Computed values

Crystal & Space group & Case & Theory & Result \\
\hline
Ti4C3 & R3m & -2% uniaxial strain along [0001] & PBEsol & V/N 11.2 Å^3/atom \\
TaVMoO$_{8}$ (tantalum vanadium molybdenum oxide) & Cm & +2% uniaxial strain along [001], other dimensions held & r2SCAN+rVV10 & reciprocal of the direction-averaged inverse hole effective mass 2.392 m₀ \\